First-principles data

compound, space group, method, result, experimental value
SrMg2Ag2, "I4/mmm, #139", r2SCAN meta-GGA, density 4.70 g/cm³; energy above competing phases 9 meV/atom; cohesive energy 2.41 eV/atom; states at Fermi level 0.55 per eV per atom, -
Ga2AsSeCl, Pmn21, rev-vdW-DF2, density 4.31 g/cm³; energy above competing phases 9 meV/atom, -
BaSr2TiO5, P4/mmm, r2SCAN meta-GGA, density 5.28 g/cm³; energy above competing phases 39 meV/atom; cohesive energy 5.93 eV/atom, -
β-PbF2, -, r2SCAN+rVV10, density 7.96 g/cm³; energy above competing phases 13 meV/atom; cohesive energy 4.20 eV/atom, "density 7.79 g/cm³ (fluorite, 300 K, X-ray density); PbF2 (phase not stated): cohesive energy 3.51 eV per atom (heats of formation)"
KSrBr3, R-3, r2SCAN+rVV10, density 3.19 g/cm³; energy above competing phases 47 meV/atom; cohesive energy 3.68 eV/atom, -
RaPb2P2, "R-3m, #166", r2SCAN meta-GGA, density 7.35 g/cm³; energy above competing phases -18 meV/atom; cohesive energy 3.34 eV/atom, -
Ta2B2O7(C2O4), Amm2, r2SCAN+rVV10, density 3.23 g/cm³; cohesive energy 6.77 eV/atom, -
MgPtAl2, "Fm-3m, #225", r2SCAN meta-GGA, density 7.49 g/cm³; energy above competing phases 266 meV/atom; cohesive energy 4.15 eV/atom; states at Fermi level 0.50 per eV per atom, -
CsGe4(SeH)3Se7, "R3, #146", r2SCAN+rVV10, density 3.62 g/cm³; energy above competing phases 21 meV/atom; cohesive energy 3.18 eV/atom, -
AgSbI4, C2/c, r2SCAN+rVV10, density 5.50 g/cm³; energy above competing phases 10 meV/atom; cohesive energy 2.29 eV/atom, -
Cs2Sn2S5, P-43m, r2SCAN+rVV10, density 3.11 g/cm³; energy above competing phases 63 meV/atom; cohesive energy 3.54 eV/atom, -
RbCu3S2, "C2/m, #12", r2SCAN+rVV10, density 5.18 g/cm³; energy above competing phases 18 meV/atom; cohesive energy 3.80 eV/atom, -